Calculated properties

A 2D sheet of As2Se3 (+2.4% biaxial strain in its plane) was studied in r²SCAN (remark: doubtful: it relaxed to a cell whose proportions differ from the given one's by over 8%), where its EA equals 3.7 eV.
A 2D sheet of GeBiSbTe4 (+3% biaxial strain in its plane) was studied in WC (remark: doubtful), where its EA equals 4.7 eV.
Within r²SCAN, a 2D sheet of WSeTe (+4.5% biaxial strain in its plane) (remark: doubtful) is found to have an EA of 4.0 eV.
Within HSEsol, a 2D sheet of Hf2SSe3 is found to have an EA of 4.9 eV.
Within PBE, a 2D sheet of In5GaTe6 is found to have an EA of 3.8 eV.
Within LDA, a sheet of WS2 is found to have an EA of 4.0 eV.
Within PBE, a 2D sheet of CaH4CdO4 is found to have an EA of 1.8 eV.
Within r²SCAN, a sheet of Sb6SSe4Te4 (remark: doubtful) is found to have an EA of 4.6 eV.
Within PBEsol, a 2D sheet of BN (+3% biaxial strain in its plane) is found to have an EA of 1.6 eV.
Within PBEsol, a 2D sheet of Sb4Se3Te3 (remark: doubtful) is found to have an EA of 4.3 eV.
Within PBE, a 2D sheet of CdZnCl4 (+3.6% biaxial strain in its plane) is found to have an EA of 4.2 eV.
A 2D sheet of BiSbS3 was studied in PBEsol, where its EA equals 5.2 eV.
Within LDA, a 2D sheet of Ga2SeS (remark: doubtful) is found to have an EA of 3.9 eV.
Within revPBE, a sheet of W3Se5S (remark: doubtful) is found to have an EA of 3.4 eV.
Within PBE, a 2D sheet of WSSe (-0.75% biaxial strain in its plane) (remark: doubtful) is found to have an EA of 4.0 eV.
Within PBEsol, a 2D sheet of PdSeO3 is found to have an EA of 4.1 eV.
Within LDA, a 2D sheet of HfZrN2I2 (remark: doubtful) is found to have an EA of 4.4 eV.
A 2D sheet of CdBr2 (-0.75% biaxial strain in its plane) was studied in HSE06, where its EA equals 3.8 eV.
A 2D sheet of SnSeS (+0.75% biaxial strain in its plane) was studied in HSE06@PBE, where its EA equals 5.0 eV.
Within PBE+D4, a 2D sheet of InS is found to have an EA of 4.8 eV.
Within PBE, a 2D sheet of Bi3SbS3Te3 (+1% biaxial strain in its plane) (remark: doubtful) is found to have an EA of 5.0 eV.
A 2D sheet of Mo4Se7S was studied in r²SCAN (remark: doubtful), where its EA equals 4.0 eV.
A 2D sheet of In2GaS3 was studied in PBE, where its EA equals 4.4 eV.
Within PBEsol, a 2D sheet of BiSbSTe2 (+3% biaxial strain in its plane) (remark: doubtful) is found to have an EA of 4.9 eV.